1. zinc-blende GaAs (F-43m), C on As's site next to Si on Ga's site, charge 0, C3v symmetry: RPBE at r2SCAN's lattice bond length C-Si (at the defect, 64-site cell, one k-point) 1.911 Å